Computed values

When V_In near the In<sub>0.5</sub>Ga<sub>0.5</sub>As/InP(001) interface, with the In<sub>0.5</sub>Ga<sub>0.5</sub>As pseudomorphic (8.1 Å into the In0.5Ga0.5As from interface 1, at a site bonded to 4 As) is calculated with TASK (remark: one site in one model; the same calculation in HSE06 missed its lab check), the ε(-2/-3) − E<sub>VBM</sub>, In<sub>0.5</sub>Ga<sub>0.5</sub>As is 0.57 eV.
When the F-decorated V_As near the interface between Al<sub>2</sub>O<sub>3</sub> and cation-terminated In<sub>0.5</sub>Ga<sub>0.5</sub>As(001) (2.0 Å into the In0.5Ga0.5As from interface 1, the upper cation-terminated (001) face of In0.5Ga0.5As against Al2O3) is calculated with TASK (remark: one site in one model; one charge is only metastable; its depth differs with its charge; the same calculation in HSE06 missed its lab check), the ε(+1/0) − E<sub>VBM</sub>, In<sub>0.5</sub>Ga<sub>0.5</sub>As is -0.28 eV.